DFT results

CaNaSCl [R3m]
functional: rVV10
E_form: -2.1 eV per atom

ZnIn₂SnO₆ [R-3]
functional: LAK
remark: doubtful: it includes the strain energy of another functional's geometry
E_form: -1.9 eV per atom

Au₃Ag₂ [Immm]
functional: DFT (PBEsol)
E_form: -0.1 eV per atom

TaPtSi [Pnma]
functional: DFT-LDA
E_form: -0.8 eV per atom

CdAlGaSe2Te2 [C2]
functional: MACE-MPA-0 (machine-learned potential)
E_form: -0.6 eV per atom

Zr₂Sn [I4/mmm]
functional: DFT (PBEsol)
E_form: -0.5 eV per atom

TiTa₂Nb₃ [P4/mmm]
functional: DFT (r2SCAN)
E_form: 0.0 eV per atom

SrScAu₂Ga₂ [P-3m1]
functional: hybrid DFT (HSE06)
E_form: -0.8 eV per atom